DFT results

Crystal  Symmetry  System  measured  Method  Remark  E_vac − E_CBM [eV]
tetragonal silver indium sulfide(110)  -  6.3 Å thick layer  -  HSE06@PBE  -  4.19
tetragonal lead(II) oxide (PbO)  P4/nmm  2D form, 2L  -  HSE06@PBE  -  2.07
rhombohedral CdZnS₂(112̄0)  R3m  8.0 Å thick layer  -  PBE+D3(BJ)  -  4.08
trigonal zinc tin nitride (ZnSnN₂)  P3m1  (112̄0) surface plane, 3.4 Å thick layer  -  r2SCAN meta-GGA  -  4.54
low cristobalite (silica)  -  (001) surface plane, 8.9 Å thick layer  SiO2 (phase not stated): electron affinity = 0.9 eV  HSE06 hybrid DFT  -  4.14
strontium hydride (SrH₂)  -  (111)-oriented slab, thickness ~10 Å, Cl replacing the outermost H atoms  -  WC  -  4.31
AgInCl4  C2/m  sheet, 2 layers  -  PW91  -  4.78
rhombohedral BiGaCS  R3m  2D form, 2L  -  HSE06@PBE  doubtful  5.54
orthorhombic SnGeS₂  Pmc2₁  2D form, 2L  -  rev-vdW-DF2  doubtful  4.11
monoclinic HfZrS₄(010)  P2₁/c  12.5 Å thick layer  -  DFT (PBEsol)  -  5.51
Hg₆Si₂O₇  -  Zn(Hg) center (site 2 of 2) in a sheet, 8.33% Zn-doped  -  PBE+D3(BJ)  -  3.67
hexagonal Na3P  P63/mmc  (0001) surface, 13.3 Å film  -  HSE03  -  2.04